Calculated properties

Calculations on the gas-phase ion-pair formation e⁻ + FeCl(CO)3 → Fe(CO)3⁺ + Cl⁻ + e⁻ with ωB97M-V//ωB97X-D3(BJ) (remark: not checked against measurements; far from the other functionals; a ground state's spin is unsure) yield a thermochemical threshold energy at 0 K of 6.69 eV.
With PBE0-D3(BJ)//ωB97X-D3(BJ), we obtain for the gas-phase dissociative ionization e⁻ + GaMe(NH2)2 → Ga(NH2)2 + CH3⁺ + 2 e⁻ (remark: not checked against measurements) a thermochemical threshold energy at 0 K of 13.25 eV.
With B2GP-PLYP-D3(BJ)//ωB97X-D3(BJ), we obtain for the electron-induced loss of a singly charged hydrogen cation from gas-phase MoHF4 leaving neutral MoF4 and 2 free electrons (remark: not checked against measurements) a thermochemical threshold energy at 0 K of 15.28 eV.
With r²SCAN-D4//ωB97X-D3(BJ), we obtain for the gas-phase dissociative ionization e⁻ + SbH2(NMe2) → SbH(NMe2)⁺ + H + 2 e⁻ (remark: not checked against measurements) a thermochemical threshold energy at 0 K of 9.31 eV.
With r²SCAN-D4//ωB97X-D3(BJ), we obtain for the gas-phase ion-pair formation e⁻ + H2 → H⁺ + H⁻ + e⁻ (parent molecule: hydrogen) (remark: not checked against measurements) a thermochemical threshold energy at 0 K of 17.30 eV.
Calculations on the gas-phase dissociative electron attachment e⁻ + ZrCl2I → ZrCl2 + I⁻ with r²SCAN-D4//ωB97X-D3(BJ) (remark: not checked against measurements) yield a thermochemical threshold energy at 0 K of 0.80 eV.
With ωB97M-V//ωB97X-D3(BJ), we obtain for the gas-phase ion-pair formation e⁻ + BH2(SiMe3) → BH(SiMe3)⁺ + H⁻ + e⁻ (remark: not checked against measurements) a thermochemical threshold energy at 0 K of 10.33 eV.
Calculations on the reaction SiFCl2I(g) + e⁻ → SiFClI⁻(g) + Cl(g) with ωB97M-V//ωB97X-D3(BJ) (remark: not checked against measurements) yield a thermochemical threshold energy at 0 K of 1.63 eV.
With PBE0-D3(BJ)//ωB97X-D3(BJ), we obtain for the electron-induced loss of a singly charged hydrogen cation from gas-phase SiH2(NCO) leaving neutral SiH(NCO) and 2 free electrons (remark: not checked against measurements) a thermochemical threshold energy at 0 K of 16.25 eV.
With PBE0-D3(BJ)//ωB97X-D3(BJ), we obtain for dissociative electron attachment to gas-phase Al(O2CH)2 forming O2CH⁻ and Al(O2CH) (remark: not checked against measurements) a thermochemical threshold energy at 0 K of 0.50 eV.
With r²SCAN-D4//ωB97X-D3(BJ), we obtain for the gas-phase dissociative electron attachment e⁻ + SeO2Br → SeOBr + O⁻ (remark: not checked against measurements) a thermochemical threshold energy at 0 K of 1.20 eV.
With r²SCAN-D4//ωB97X-D3(BJ), we obtain for the gas-phase dissociative ionization e⁻ + SnF4(NHMe2) → SnF4⁺ + HNMe2 + 2 e⁻ (remark: not checked against measurements) a thermochemical threshold energy at 0 K of 15.12 eV.
With B2GP-PLYP-D3(BJ)//ωB97X-D3(BJ), we obtain for electron-impact ion-pair formation from gas-phase WSF3 giving WF3⁺ and S⁻ (remark: not checked against measurements; a ground state's spin is unsure) a thermochemical threshold energy at 0 K of 11.55 eV.
With B2GP-PLYP-D3(BJ)//ωB97X-D3(BJ), we obtain for the gas-phase dissociative electron attachment e⁻ + V(O)Me2 → VMe2⁻ + O (remark: not checked against measurements) a thermochemical threshold energy at 0 K of 6.34 eV.
Calculations on the gas-phase dissociative electron attachment e⁻ + ZnMe(OMe) → Zn(OMe) + CH3⁻ with B2GP-PLYP-D3(BJ)//ωB97X-D3(BJ) (remark: not checked against measurements) yield a thermochemical threshold energy at 0 K of 3.20 eV.
Calculations on F⁻ production by DEA to gas-phase GeF(NH2)2 with Ge(NH2)2 as the neutral fragment with PBE0-D3(BJ)//ωB97X-D3(BJ) (remark: not checked against measurements) yield a thermochemical threshold energy at 0 K of 0.05 eV.